formula; method; remark; ε(0/+) − Ev [eV]; Ec − ε(0/+) [eV]; (+1/0) charge transition level relative to the vacuum level [eV]
C on As's site in free-standing monolayer arsenene (buckled honeycomb); HSE; "a charge is only barely stable; such values missed their lab check"; 0.13; 2.15; -5.73